the gas-phase reaction CH3CCN(CH3)CH3 → CH3CCNCH3 + CH3
functional: PBE0-D3(BJ)
298 K enthalpy of reaction: 258.6 kJ/mol
reaction entropy ΔS at T = 298 K and p = 1 bar: 176 J/(mol K)

Al-doped rutile TiO2 with 2 Al replacing Ti and 1 O vacancy per 16 formula units, most stable candidate in the search, +1% biaxially strained (100) layer with P1 symmetry, rutile prototype axes
functional: DFT (PBEsol)
remark: the same calculation in r2SCAN+rVV10 missed its lab check; the rutile cell can't hold a distortion that may lower it; the cell is polar, so this may be a frozen ferroelectric's response; r2SCAN+rVV10 missed a lab check of how strain shifts anatase's soft mode; undoped rutile TiO2 comes out much too soft
soft TO mode frequency for E ∥ a: 81 1/cm
frequency of the b-polarised soft phonon: 81 1/cm
soft-mode frequency along the c axis: 104 1/cm
Δε_soft/ε_ion along a: 0.34
proportion of the ionic dielectric response along b arising from the soft phonon: 0.45
Δε_soft/ε_ion along c: 0.27

hydroxylated ZrO2(-111) in the monoclinic phase, with 4.5 bridging OH/nm², reaction HfCpCl3 → Hf(C5H5)Cl2* + Cl* (HfCpCl3 = trichloro(cyclopentadienyl)hafnium), lateral cell area: 1.33 nm²
functional: HSE06-D3(BJ)//r²SCAN+rVV10
remark: r2SCAN+rVV10 missed its lab check on barriers; includes a rearrangement of the surface
activation energy from the adsorbed state: 0.81 eV

non-crystalline In–Ga–Zn oxide with [In]:[Ga]:[Zn] = 1:3:6, Ga atom (bonded to 4 O; 3.94 Å from the defect) at an O vacancy (charge +2; the missing O was bonded to 1 Ga and 3 Zn; nearest metals Zn at 1.9 Å, Zn at 2.4 Å, Ga at 2.8 Å, Zn at 3.0 Å and Zn at 3.1 Å)
functional: r2SCAN meta-GGA
remark: such values missed their lab check; a learned potential made the glass
⁷¹Ga quadrupole coupling constant (C_Q): 14.7 MHz
EFG tensor asymmetry: 0.40

polar orthorhombic HfO2 [Pca21], C_O-Va_O, most stable geometry for each charge state
functional: HSE06 hybrid DFT
remark: not checked against measurements
lowest principal value of the elastic dipole tensor for q = -4, E_F = E_VBM (positive = expansive): -0.9 eV
median eigenvalue of P_ij for q = -4 and E_F = E_v (positive = lattice expansion): 22.8 eV
highest elastic dipole principal value for the defect with charge -4, Fermi level at the top of the valence band (expansion positive): 27.2 eV

4H-SiC [P63mc], N_i-N_i, 4H polytype, charge +1, spin 1/2, about C1 symmetry, nucleus: Si with 4 C at 1.85 to 1.90 Å, 2.78 Å from the atom with the most spin
functional: DD-PBE0 on HSE06 geometries
remark: this charge is never the stable one
Voronoi atomic spin population ρ: 0.064 electrons

gaseous Hmmp, name: 1-methoxy-2-methyl-2-propanol
functional: ωB97X-D3(BJ)
shortest C–H bond length: 1.099 Å
longest C–H bond length: 1.108 Å
shortest C–O bond length: 1.410 Å
longest C–O bond length: 1.430 Å
minimum bond length d_min(C–C): 1.525 Å
longest C–C bond distance: 1.532 Å

polar orthorhombic (Pca2_1) ZrO2, Al on 3.12% of cation sites, Sc on 3.12% of cation sites, compensating O vacancies on 1.56% of O sites, stress-free, single Zr30AlScO63 special quasirandom structure, collective polarization reversal through the Pbcm intermediate with oxygen crossing the cation planes
functional: r2SCAN meta-GGA
remark: not checked against measurements
barrier height for polarization switching: 128.7 meV per formula unit
ΔE(reversed − initial), same dopant site occupancy: 2.8 meV per formula unit
c-axis spontaneous polarization, half the polarization change on switching: 69.7 μC/cm²

gas-phase formation of MoO2(SiH3)Cl and SiH3Cl from MoO2Cl2 and Si2H6 by silylation
functional: ωB97X-D3(BJ)
remark: a species has a lower, rearranged form
r_Mo–Si (new bond in product 1): 2.55 Å
Mayer bond order of the first product's new molybdenum–silicon bond: 0.93
net atomic charge of Mo in the first product by Hirshfeld partitioning: 0.78 e

gas-phase reaction Hf(MeCp)2(CH3)2 + cyclo[NHSiH2NHSiH2] → Hf(cyclo[NSiH2NHSiH2])(MeCp)(CH3)2 + MeCpH, second reactant: a molecular model of a silazane ring of two Si; surface modeled: silicon nitride; MeCpH: 1-methylcyclopentadiene
functional: PBE0-D3(BJ)//ωB97X-D3(BJ)
remark: not checked against measurements; a structure keeps a stray imaginary mode
H(products) − H(reactants) at 298 K: 55.0 kJ/mol

an isolated pair of neutral Rh and Ir atoms, lowest electronic state found, relative to the separate atoms
functional: scalar-relativistic CCSD(T)
remark: not checked against measurements; lacks spin-orbit coupling, which matters here
potential energy of interaction with the atoms 1.8 Å apart: 0.843 eV
potential energy of interaction with the atoms 2 Å apart: -2.049 eV
potential energy of interaction with the atoms 2.2 Å apart: -2.904 eV

H_i in a-In-Ga-Zn-O (In:Ga:Zn = 5:1:6), 28 potential electron traps sampled, Fermi level at the conduction band bottom
functional: HSE06 hybrid DFT
remark: a learned potential made the glass
percentage of sites whose stable charge state is +1: 100 %

t-phase Hf0.5Zr0.5O2 (P42/nmc) with 6.25% Sr (cation-site basis) and 3.12% compensating O vacancies (O-site basis), in-plane lattice fixed to the polar phase's (111) plane at -2% biaxial strain, most stable orientation of this phase, one Hf15Zr15Sr2O62 special quasirandom structure
functional: DFT (PBEsol)
remark: not checked against measurements; the tetragonal cell is distorted, and is tetragonal only on average
ε_∞ (mean): 5.19

alpha-Al2O3 [R-3c], Ir_i, spin state with total moment 1 μB for defect charge 0 and 0 μB for defect charge -1, metastable form of the defect at charge 0
functional: HSE06 hybrid DFT
remark: one charge is never the lowest (negative U); such barriers missed their lab check, and real ones can be far lower
classical electron capture barrier at charge 0 from the configuration coordinate diagram: 0.64 eV
Marcus electron-capture barrier, q = 0: 0.28 eV
Marcus hole-capture barrier, q = -1: 1.84 eV

bare bixbyite In2O3(111), reaction In(dmae)* + Hdmae(g) → In(dmae)2* + H* (on O) (dmae = 2-dimethylaminoethoxide) at a top In atom (originally bonded to 5 O), 1.78 nm² cell
functional: rev-vdW-DF2//r²SCAN+rVV10
remark: not checked against measurements; a state may be metastable
ΔE of ligand uptake: -0.73 eV

SiI3CH2CHCH2* dissociation to CH2CHCH2* + SiI3* on CoSi2(111)-Si
functional: rev-vdW-DF2
remark: not checked against measurements
energy change of the surface reaction, each species adsorbed on its own: -0.94 eV

SiH3OC(CH3)(CHC(CH3)(O)) on NiSi(111), mixed Ni/Si termination
functional: optB88-vdW//rev-vdW-DF2
remark: the same calculation in rev-vdW-DF2 missed its lab check on binding energies; a lower, chelated state may have been missed
adsorption Gibbs free energy ΔG_ads(T, p) at T = 200 °C and p = 10 Pa, harmonic approximation: -0.77 eV
adsorption Gibbs free energy ΔG_ads(T, p) at T = 300 °C and p = 10 Pa, harmonic approximation: -0.46 eV
adsorption Gibbs free energy ΔG_ads(T, p) at T = 400 °C and p = 10 Pa, harmonic approximation: -0.16 eV

PdCl2(s) [Pnnm], etch reaction PdCl2(s) + PMe3(g) → PdCl2(PMe3)(g)
functional: rev-vdW-DF2//r²SCAN+rVV10
remark: only r2SCAN+rVV10 has a lab check's verdict
overall reaction energy, normalised to the number of atoms removed: -0.39 eV

gas-phase reaction [HfBr4]2 → 2 HfBr4
functional: PBE0-D3(BJ)
remark: not checked against measurements
enthalpy change of dissociation at 298 K: 28.0 kJ/mol
reaction entropy ΔS_r (298 K, 1 bar): 152 J/(mol K)

t-phase ZrO2 (P42/nmc) with 6.25% Al (cation-site basis) and 1.56% compensating O vacancies (O-site basis), fully relaxed, single Zr30Al2O63 SQS
functional: r2SCAN meta-GGA
remark: not checked against measurements
min(a_pc, b_pc, c_pc): 5.076 Å
intermediate pseudocubic lattice parameter: 5.077 Å
longest pseudocubic axis: 5.219 Å

a stack of orthorhombic Hf0.5Zr0.5O2 between TiN(111) electrodes, interface 1
functional: HSE06 hybrid DFT
remark: one small model of the interface; run without spin; this method failed its lab check on electron barriers
hole barrier height from the Fermi level to the oxide VBM: 4.83 eV

α-cristobalite SiO2(101) with 4.9 single silanols per nm², C atom (bonded to H, O and 2 C; one of 3 alike) of intact adsorbed Al(OiPr)3, coverage 0.61 per nm²
functional: r²SCAN on r²SCAN+rVV10 geometries
Bader effective charge of carbon in the ground state: 0.62 e
Bader charge on C in the core-hole state, including the charge of the hole: -0.53 e
core-hole-induced increase in the adsorbate's Bader electron count (overestimates CT): 0.05
CLS_max − CLS_min for C 1s over like atoms (initial state): 0.20 eV

clean Mo(110), reaction Mo(PhEt)2 → C16H19Mo* + H* (by C-H scission; Mo(PhEt)2 = bis(ethylbenzene)molybdenum) at a full inhibitor layer of 3-hexyne (bound by hexyne → C6H9* + ½ H2; 3.3 per nm²), lateral cell area: 1.54 nm²
functional: r²SCAN+rVV10
length of the reacting C–H bond in the transition-state structure: 1.46 Å
length of the reacting H–Mo bond in the transition-state structure: 2.29 Å
length of the reacting C–Mo bond in the transition-state structure: 2.44 Å

amorphous In-Zn oxide (In:Zn = 1:3), Zn atom (bonded to 4 O; 3.57 Å from the defect) at an O vacancy holding one H (charge -1; as H on metal; the missing O was bonded to 1 In and 3 Zn; nearest metals Zn at 1.5 Å, Zn at 1.8 Å, In at 2.0 Å, Zn at 2.5 Å and Zn at 3.1 Å)
functional: LAK on r²SCAN geometries
remark: such values missed their lab check; a learned potential made the glass; it may ionize in a larger cell; metals trap two of the electrons, and in HSE06 such forms are almost never as stable as charge +1
zinc-67 quadrupolar coupling C_Q: 15.9 MHz

SiO2 glass with six Si atoms per OH group (represented by Si36O75H6), reaction Si-OH + H2 → Si-H + H2O of one molecule with one Si-OH bond, for a single site chosen for its low-energy transition state, bond length 1.62 Å, the Si under attack bound to 4 O and the departing O to 1 H and 1 Si at 118° to that bond
functional: transition-state theory on r²SCAN+rVV10
remark: not checked against measurements; the glass is a bond-switching model; may be several orders of magnitude too high; no tunnelling or back reaction
log10 rate coefficient (s⁻¹, molecule already at the bond, 25 °C): -24.6
decadic logarithm of the rate in s⁻¹, normalised per bond, with the dissolved molecules in equilibrium with 1 bar of gas at 25 °C: -31.6

gas-phase electron-impact dissociative ionization e + CuCl(NH3) → CuCl⁺ + NH3 + 2e
functional: PBE0-D3(BJ)//ωB97X-D3(BJ)
remark: not checked against measurements
minimum energy thermochemically required for the reaction at 0 K: 11.73 eV

CF2CO on Ru(0001)
functional: detailed balance with unit sticking on r²SCAN+rVV10//rev-vdW-DF2
remark: the same calculation in rev-vdW-DF2 missed its lab check on binding energies
log10 of the desorption rate constant in s⁻¹ at 200 °C: -21.1
log10 of the desorption rate constant in s⁻¹ at 300 °C: -14.2
log10 of the desorption rate constant in s⁻¹ at 400 °C: -9.4

InGaZnO4 in the amorphous state, In atom (bonded to 6 O; 2.72 Å from the defect) at an O vacancy holding one H (charge +1; as H on metal; the missing O was bonded to 3 In and 1 Ga; nearest metals In at 2.2 Å, Ga at 2.3 Å, In at 2.3 Å, In at 2.7 Å and Ga at 3.6 Å)
functional: r2SCAN meta-GGA
remark: not checked against measurements; a learned potential made the glass; without the cell's charged background, about 0.2 eV higher per unit of positive charge; with the core hole its sign may differ
initial-state In 1s core-level binding energy shift relative to the In average in the defect-free film: 0.43 eV
In 1s BE shift (initial state only, same atom, defective minus pristine): 0.09 eV

gaseous Ni(OH), name: hydroxonickel
functional: CCSD(T)//ωB97X-D3(BJ)
remark: not checked against measurements; a ground state's spin is unsure; spin-contaminated
vertical electron detachment energy of the anion: 1.23 eV

gas-phase dissociation BuPO3H2 → CH2CH2P(O)(OH)2 + C2H5, parent molecule: butylphosphonic acid
functional: ωB97M-V//ωB97X-D3(BJ)
remark: not checked against measurements
D_0: 3.74 eV

CuAl2 [I4/mcm], free-standing 0.57 nm thick (110) film, 5 atomic layers, both faces Al-terminated and cut 1.35 Å above the next Al layer, with 4.9 O atoms/nm² adsorbed in an ordered layer on the top face
functional: RPBE on rescaled r²SCAN geometries
remark: not checked against measurements
adsorption energy per O atom relative to ½ O2 (negative = bound, no ZPE): -3.81 eV

non-crystalline In–Ga–Zn oxide with [In]:[Ga]:[Zn] = 3:1:1, Zn atom (bonded to 4 O; 3.83 Å from the defect) at interstitial H (charge +1; as a hydroxyl; nearest metals In at 2.6 Å, In at 2.6 Å, In at 3.0 Å, Ga at 3.2 Å and In at 3.8 Å)
functional: r2SCAN meta-GGA
remark: not checked against measurements; a learned potential made the glass; without the cell's charged background, about 0.2 eV higher per unit of positive charge; with the core hole its sign may differ
initial-state Zn 1s core-level binding energy shift relative to the Zn average in the defect-free film: -0.30 eV
Zn 1s BE shift (initial state only, same atom, defective minus pristine): 0.14 eV